PBEsol (partly with r²SCAN force constants) + T-matrix and Boltzmann transport gives H on C's site in 3C-SiC in F-43m (charge +1, H relaxed off the site, like an interstitial beside a vacancy, no free-carrier scattering, 1e20 defects/cm³, 300 K, relaxation-time approximation) (remark: the same calculation in r2SCAN missed its lab check on dopants that give free carriers; the defect's scattering is probably a little low; may not be converged in the phonon mesh; from a small supercell, whose images affect the defect strongly) a phonon frequency at 50% thermal conductivity accumulation of 2.0 THz and a phonon mean free path ℓ at which the normalised accumulated κ is 50% of 1500 nm.